Y3IrNi2Al3 [P-62m] by PET-OMat-S (machine-learned potential) (remark: without LO-TO splitting) -> highest-frequency Γ mode without LO–TO splitting 300 cm-1